DFT results

compound  system  method  remark  activation barrier from the adsorbed reactant [eV]
the reaction Cu(hfac)(cod)* → Cu(hfac)* + cod* on Al-terminated θ-CuAl2(001) precovered with 15.9 Al per nm²  1.83 nm² cell, cod: 1,5-cyclooctadiene, hfac: hexafluoroacetylacetonate  optB88-vdW//rev-vdW-DF2  the same calculation in rev-vdW-DF2 missed its lab check on clean surfaces' barriers; the surface itself rearranges; the saddle has no imaginary mode on a rigid slab  0.57